| Formula | Space group | Theory | Computed minimum vertical band gap [eV] |
|---|---|---|---|
| Mg4SSe2Te | P-4m2 | PBEsol | 2.048 |